{"compound": "Sc3InN2", "space_group": "P63/mmc", "method": "PBEsol", "average DOS within approximately ±0.4 eV of the Fermi level [states/eV per atom]": 0.353}
{"compound": "Hf4NiSb", "space_group": "P4/mcc", "method": "HSE06", "average DOS within approximately ±0.4 eV of the Fermi level [states/eV per atom]": 0.667}
{"compound": "Y5ScRh3Pd3", "space_group": "Imm2", "method": "PBEsol", "average DOS within approximately ±0.4 eV of the Fermi level [states/eV per atom]": 0.553}
{"compound": "C18H10F2N2O4", "space_group": "P-1", "method": "r2SCAN-L", "average DOS within approximately ±0.4 eV of the Fermi level [states/eV per atom]": 0.092}
{"compound": "Zr3TaC2", "space_group": "C2/m", "method": "OFR2", "average DOS within approximately ±0.4 eV of the Fermi level [states/eV per atom]": 0.578}
{"compound": "FeCo3Ni", "space_group": "Pmm2", "system": "constrained to the IrCo3Ni lattice", "method": "HISS", "average DOS within approximately ±0.4 eV of the Fermi level [states/eV per atom]": 0.288, "electron spin polarization in an energy window around E_F [%]": -0.37, "largest on-site spin moment [μ_B]": 3.346}
{"compound": "Ti3VO8", "space_group": "C222", "system": "(100)-plane biaxial strain: -1.5%", "method": "r2SCAN", "remark": "doubtful: the cells may be in different spin or electronic states, so their differences needn't come from the stated change", "average DOS within approximately ±0.4 eV of the Fermi level [states/eV per atom]": 0.229, "electron spin polarization in an energy window around E_F [%]": 98.67, "largest on-site spin moment [μ_B]": 0.948, "E_strained − E_unstrained [meV/atom]": 10.12}
{"compound": "Ru6Cu2IrCo6", "space_group": "Cm", "system": "-1.6% uniaxial strain along [001]", "method": "PBEsol", "remark": "not the ground state", "average DOS within approximately ±0.4 eV of the Fermi level [states/eV per atom]": 1.335, "electron spin polarization in an energy window around E_F [%]": -11.77, "largest on-site spin moment [μ_B]": 1.290, "E_strained − E_unstrained [meV/atom]": 4.195, "σ (uniaxial, tension positive) [GPa]": -7.214}
{"compound": "ZrTa6C7", "space_group": "C2/m", "method": "r2SCAN", "average DOS within approximately ±0.4 eV of the Fermi level [states/eV per atom]": 0.282}
{"compound": "V6Cr2Mo3In", "space_group": "Immm", "system": "at 12 GPa", "method": "SCAN+rVV10", "average DOS within approximately ±0.4 eV of the Fermi level [states/eV per atom]": 0.719}
{"compound": "Ti3Ag3Au", "space_group": "Cmcm", "system": "ordered Cmcm structure with 56% unlike-atom pairs", "method": "r2SCAN", "average DOS within approximately ±0.4 eV of the Fermi level [states/eV per atom]": 0.535, "electron spin polarization in an energy window around E_F [%]": 12.88, "largest on-site spin moment [μ_B]": 0.522}
{"compound": "CdPtSi", "space_group": "Pnma", "system": "on the lattice of MgPtSi", "method": "PBEsol", "average DOS within approximately ±0.4 eV of the Fermi level [states/eV per atom]": 0.319}
{"compound": "SrCoAl2", "space_group": "P21/m", "method": "PBEsol", "average DOS within approximately ±0.4 eV of the Fermi level [states/eV per atom]": 0.730, "Voigt–Reuss–Hill shear modulus [GPa]": 39.83, "polycrystalline Young's modulus (Hill) [GPa]": 97.23, "VRH Poisson's ratio": 0.220, "polycrystalline P-wave velocity [km/s]": 5.183, "aggregate shear-wave velocity V_S [km/s]": 3.104}
{"compound": "PbTa6C3Ge4", "space_group": "R3m", "method": "vdW-DF2", "average DOS within approximately ±0.4 eV of the Fermi level [states/eV per atom]": 0.716}
{"compound": "Zr3Ta4C7", "space_group": "R3m", "system": "(0001)-plane biaxial strain: -1.5%", "method": "vdW-DF-cx", "average DOS within approximately ±0.4 eV of the Fermi level [states/eV per atom]": 0.275}
{"compound": "ScICl", "space_group": "P1", "system": "(001)-plane biaxial strain: +0.75%", "method": "r2SCAN+D3(BJ)", "remark": "doubtful: the average over energy may be far from the value at the Fermi level itself, and can even change the other way", "average DOS within approximately ±0.4 eV of the Fermi level [states/eV per atom]": 0.579}
{"compound": "Ga2Al6N4Sb3As", "space_group": "Cm", "system": "+3% axial strain in the [010] direction", "method": "PBEsol", "average DOS within approximately ±0.4 eV of the Fermi level [states/eV per atom]": 0.230, "E_strained − E_unstrained [meV/atom]": 3.967, "σ (uniaxial, tension positive) [GPa]": 2.418}
{"compound": "Ti2Pt3S5Se5", "space_group": "P3m1", "method": "rev-vdW-DF2", "average DOS within approximately ±0.4 eV of the Fermi level [states/eV per atom]": 0.316}
{"compound": "GaB2As3", "space_group": "P63mc", "system": "(0001)-plane biaxial strain: +0.5%", "method": "PBEsol", "average DOS within approximately ±0.4 eV of the Fermi level [states/eV per atom]": 0.104, "E_strained − E_unstrained [meV/atom]": 0.582, "mean in-plane stress σ_∥ (positive = tensile) [GPa]": 1.196}
{"compound": "Cr4Al11", "space_group": "P-1", "system": "+3.6% [100] uniaxial strain, lateral dimensions fixed", "method": "r2SCAN", "average DOS within approximately ±0.4 eV of the Fermi level [states/eV per atom]": 0.387, "electron spin polarization in an energy window around E_F [%]": -46.14, "largest on-site spin moment [μ_B]": 2.221}
{"compound": "Cr3FeCo4", "space_group": "P21/m", "method": "SG4", "average DOS within approximately ±0.4 eV of the Fermi level [states/eV per atom]": 1.087}
{"compound": "Ge2Si11C", "space_group": "Imm2", "system": "at p = 12 GPa", "method": "MS2", "average DOS within approximately ±0.4 eV of the Fermi level [states/eV per atom]": 0.042}
{"compound": "InGa2Sb3N6", "space_group": "Amm2", "system": "on the lattice of InGa2Al3N6", "method": "PBEsol", "average DOS within approximately ±0.4 eV of the Fermi level [states/eV per atom]": 0.263}
{"compound": "chromium titanium aluminum carbide", "space_group": "P63/mmc", "system": "+2% axial strain in the [0001] direction", "method": "r2SCAN", "average DOS within approximately ±0.4 eV of the Fermi level [states/eV per atom]": 0.508, "electron spin polarization in an energy window around E_F [%]": 29.03, "largest on-site spin moment [μ_B]": 1.525}